First-principles data

Crystal; Space group; System; experiment; Functional; Computed smallest direct gap [eV]
CsCl-type magnesium monoxide; -; -; MgO (rocksalt, Fm-3m): band gap = 7.77 eV (300 K); LAK; 4.619
ordered ZnSn₀.₅Si₀.₅N₂; I-4, No. 82; +1% biaxial strain parallel to (001); -; DD-RSH-CAM; 3.348